Calculated properties

Calculations on TiNiSi4 in C2/m, no. 12 with HSEsol+SOC yield a computed band gap of 0.00 eV.
Calculations on KRbH2F4 in I422, no. 97 (at 2 GPa) with PET-MAD-S 1.6 (machine-learned potential) yield a volume of 13.6 Å³/atom.
With DFT-PBEsol, we obtain for In2Ga2AlSb5 in I-4m2, no. 119 a bulk modulus of 48 GPa.
Calculations on PNO2F6 in C2/m, no. 12 (at 1 GPa) with HISS yield a computed smallest direct gap of 7.021 eV.